Task: estimate the r2SCAN result for InAuTi₄ in Cmmm, orthorhombic.
Answer: In-site Vzz -14.3 ×10²¹ V/m², In-site field-gradient asymmetry parameter 0.03, unsigned quadrupole coupling constant (QCC) of In 266 MHz and highest-frequency In NQR line 44.4 MHz